Simulation summary

formula & space group & method & dNN(Ag–S) [Å] & dNN(K–S) [Å] \\
\hline
rhombohedral K3AgS2 & R-3c, rhombohedral & r2SCAN+rVV10 & 2.34 & 3.18 \\